Computed values

Task: estimate the r²SCAN+rVV10 result for HfPt2S6 (space group C2/m).
Answer: E_form -0.93 eV/atom

Task: estimate the OFR2 result for MnVRh10 (space group Imm2) (remark: not the ground state; doubtful: it includes the strain energy of another functional's geometry).
Answer: E_form -0.15 eV/atom

Q: What does DFT-LDA give for Re3Se2Te4 (space group P-6m2) (remark: doubtful: it includes the strain energy of another functional's geometry)?
A: The E_form is 0.25 eV/atom.

Task: estimate the r²SCAN result for ordered Sn0.75Ge0.25Se (space group R3m).
Answer: E_form -0.35 eV/atom

Q: What does PET-OMAD-S (machine-learned potential) give for GaScBi2 (space group Ama2)?
A: The E_form is -0.14 eV/atom.

Task: estimate the GGA-PBEsol result for LiNbCl6 (space group R-3).
Answer: E_form -1.43 eV/atom

Task: estimate the SevenNet-l3i5 (machine-learned potential) result for Ti3MoSe6 (space group R-3).
Answer: E_form -1.01 eV/atom

Q: What does vdW-DF-cx give for SrTl2Se2O8 (space group R-3m) (remark: doubtful: it includes the strain energy of another functional's geometry)?
A: The E_form is -1.08 eV/atom.

Task: estimate the HSE result for W2TiMoS8 (space group Pmm2) (remark: doubtful: it includes the strain energy of another functional's geometry).
Answer: E_form -0.94 eV/atom

Task: estimate the rev-vdW-DF2 result for CuAsN2 (space group C2) (remark: doubtful: it includes the strain energy of another functional's geometry).
Answer: E_form 0.57 eV/atom

Task: estimate the GGA-PBEsol result for Re3Fe2Co3 (space group Pm).
Answer: E_form 0.06 eV/atom

Q: What does RPA@r²SCAN give for Li2MgCl4 (space group Cmmm)?
A: The E_form is -2.14 eV/atom.

Task: estimate the GGA-PBEsol result for FeAu12In3 (space group P4/mmm).
Answer: E_form -0.04 eV/atom

Task: estimate the DFT-LDA result for SrCu2SiTe4 (space group I222).
Answer: E_form -0.36 eV/atom

Task: estimate the GGA-PBEsol result for Sr3In2O5Te (space group P4/mmm).
Answer: E_form -2.06 eV/atom

Q: What does DFT-LDA give for Mg2BeCd3S6 (space group P3m1) (remark: doubtful: it includes the strain energy of another functional's geometry)?
A: The E_form is -0.96 eV/atom.

Q: What does PET-MAD-S 1.6 (machine-learned potential) give for AuIn3As2Se2 (space group P-4m2)?
A: The E_form is -0.37 eV/atom.

Q: What does DFT-LDA give for BaSrMgH6 (space group P3m1)?
A: The E_form is -0.59 eV/atom.

Q: What does OFR2 give for AlCu7 (space group P-6m2) (remark: doubtful: it includes the strain energy of another functional's geometry)?
A: The E_form is -0.09 eV/atom.

Task: estimate the HSE result for MoCo2NiSi5 (space group Cm) (remark: doubtful: it includes the strain energy of another functional's geometry).
Answer: E_form -0.28 eV/atom

Task: estimate the GGA-PBEsol result for SnAs2O7 (space group P6_3/m).
Answer: E_form -1.35 eV/atom

Q: What does r²SCAN give for Mo3GaC2 (space group P63/mmc)?
A: The E_form is -0.06 eV/atom.

Task: estimate the GGA-PBEsol result for MnP-type PdSi (space group Pnma).
Answer: E_form -0.63 eV/atom
As measured, it has a formation enthalpy of -54 kJ/mol.

Task: estimate the HSE result for WTi2Si2C5 (space group R3m) (remark: doubtful: it includes the strain energy of another functional's geometry).
Answer: E_form 0.01 eV/atom